DFT results

The Pd(Ga) defect in zinc-blende GaP in F-43m, no. 216 (charge 0, spin 3/2, about Td symmetry, nucleus: Ga with 4 P at 2.36 Å, 7.7 Å from the atom with the most spin, mean of 12 alike) was studied in r2SCAN on HSE06 geometries (remark: the ground state is unsure; the isotropic part lacks core polarization; in a test radical the isotropic part was over 25% off the all-electron value), where its gallium-69 contact hyperfine constant equals 3.96 MHz and its ⁶⁹Ga anisotropic hyperfine parameter b (A∥ = a + 2b) equals 0.55 MHz.
The Fe(Ga)-Sc(Ga) complex in alpha-GaN (charge 0, spin 5/2, about C1 symmetry, nucleus: Ga with 4 N at 1.94 to 1.95 Å, 3.21 Å from the atom with the most spin) was studied in HSE06 (remark: the isotropic part lacks core polarization), where its gallium-69 contact hyperfine constant equals 6.73 MHz and its ⁶⁹Ga anisotropic hyperfine parameter b (A∥ = a + 2b) equals 1.01 MHz.
Within HSE06, the Pb(Ga) defect in β-Ga₂O₃ (charge 0, spin 1/2, on the Ga site with 6 O at a mean 2.00 Å, about Cs symmetry, nucleus: Ga with 4 O at 1.81 to 1.85 Å, 3.44 Å from the atom with the most spin, mean of 2 alike) (remark: this charge is never the stable one; the isotropic part lacks core polarization) is found to have a gallium-69 contact hyperfine constant of 28.0 MHz and a ⁶⁹Ga anisotropic hyperfine parameter b (A∥ = a + 2b) of 1.92 MHz.
Within HSE06, the B(Ga)-Ga(As) complex in ZB GaAs (charge -1, spin 1/2, about Cs symmetry, nucleus: Ga with 3 As at 2.46 to 2.52 Å and 1 Ga at 2.52 Å, 2.52 Å from the atom with the most spin, mean of 2 alike) (remark: the isotropic part lacks core polarization) is found to have a gallium-69 contact hyperfine constant of 545 MHz and a ⁶⁹Ga anisotropic hyperfine parameter b (A∥ = a + 2b) of 42.4 MHz.
Mg on Zn's site next to W on In's site in InGaZnO4 in P2/m (Ga and Zn ordered in rows, charge +1, spin 1, on the In site with 6 O at a mean 2.19 Å, about C1 symmetry, nucleus: Ga with 5 O at 1.86 to 2.16 Å, 3.6 Å from the atom with the most spin) was studied in DD-PBE0 on HSE06 geometries (remark: sensitive to the k-mesh; rough, as it's sensitive to the k-mesh; the isotropic part lacks core polarization), where its gallium-69 contact hyperfine constant equals 15.1 MHz and its ⁶⁹Ga anisotropic hyperfine parameter b (A∥ = a + 2b) equals 0.74 MHz.